Within r2SCAN ΔSCF, aluminum incorporated on the boron sublattice next to a boron antisite on the nitrogen site in h-boron nitride (at the measured lattice, charge -2, atom: B with 3 B at 1.60 to 1.79 Å and 1 Al at 1.88 Å, part of the defect) (remark: such values missed their lab check, which had only other elements) is found to have a B 1s XPS chemical shift relative to the defect-free host of -7.86 eV, an initial-state B 1s binding-energy shift with respect to the pristine crystal of -6.62 eV and a core-hole screening component of the boron 1s XPS chemical shift vs. the defect-free crystal of -1.24 eV.